Formula; Case; Theory; Remark; Result
adsorption structure of MoOCl4 on bare, non-hydroxylated m-ZrO2(-111); molecularly adsorbed at 0.75 per nm²; r²SCAN+rVV10; "not checked against measurements; partly dissociated, with a bond stretched by over 18%"; adsorption energy (negative if bound) -3.04 eV
Ir(hfac)(CO)2 adsorbed on Ir(211) precovered with 7.7 CO per nm²; 1.82 nm² cell, hfac: hexafluoroacetylacetonate; optB88-vdW//rev-vdW-DF2; "the same calculation in rev-vdW-DF2 missed its lab check on clean surfaces; it may split as it lands"; adsorption energy (negative if bound) -1.42 eV
CH3CHCH2 on Rh(100); -; r²SCAN+rVV10//rev-vdW-DF2; the same calculation in rev-vdW-DF2 missed its lab check; "adsorption energy (negative if bound) -1.71 eV; formation energy (against CH4(g) and H2(g)) 1.46 eV"
Al(EtCp) adsorbed on Al-terminated NiAl(100); -; r²SCAN+rVV10//rev-vdW-DF2; "the same calculation in rev-vdW-DF2 missed its lab check; an adsorbate's ring lies on the surface, and has nearly left its metal"; "adsorption energy (negative if bound) -2.84 eV; formation energy (against Al(s), CH4(g) and H2(g)) 6.21 eV"